Calculated properties

OsAl (Pm-3m), Ru on Al's site by optB86b-vdW on r2SCAN geometries (remark: not checked against measurements) → solution energy of Ru relative to bulk Ru and bulk Al 2.02 eV